W/AlSb(110) stack / r²SCAN / interface energy 1.69 J/m²
cubic AlAs(100)/cubic Co₃O₄(100), coincidence cell 2 / r2SCAN+rVV10 with HSE06 band edges / valence offset (film less substrate) 0.703 eV / conduction offset (film less substrate) -0.518 eV
cubic CaF₂(110)/cubic antiperovskite Sr₃BiN(110) / r2SCAN+rVV10 with HSE06 band edges / valence offset (film less substrate) -7.15 eV / conduction offset (film less substrate) 1.62 eV
Fe(110) on rock salt-type TaN(001) / r2SCAN+rVV10 / contact angle 76.6 degrees / spacing 2.11 Å
F-43m InP(110) on C2/m AlWO4(20-1) / r2SCAN+rVV10 / work of separation 0.538 J/m² / shortest distance across 1.66 Å / interface dipole -0.974 eV
tetragonal AlInAs₂(100) [zincblende (110)]/cubic BaSnO₃(110), coincidence cell 2 / r2SCAN+rVV10 with HSE06 band edges / valence offset (film less substrate) 3.16 eV / conduction offset (film less substrate) 1.97 eV
intermetallic BaMg₅Bi₄ (space group No. 164) / r²SCAN / density 5.85 g/cm³ / energy above competing phases 11 meV/atom / cohesive energy 2.52 eV/atom
La₃Ti/a-ZrO₂ gate stack / r²SCAN (remark: a learned potential made the glass; this method failed a lab check: effective work function on HfO₂) / effective work function 3.57 eV